Computed values

Formula	System	Theory	Remark	Zn 1s binding energy shift in the initial-state approximation, relative to the Zn mean in the pristine film [eV]	Defect-induced initial-state shift in the Zn 1s binding energy of the same atom [eV]
amorphous InGaZnO4	Zn atom (bonded to 5 O; 3.90 Å from the defect) at an O vacancy (charge 0; the missing O was bonded to 1 In, 1 Ga and 1 Zn; nearest metals Zn at 1.6 Å, Ga at 1.9 Å, In at 1.9 Å, Ga at 2.6 Å and Ga at 3.0 Å)	DFT (r2SCAN)	not checked against measurements; a learned potential made the glass; with the core hole its sign may differ	-0.36	-0.08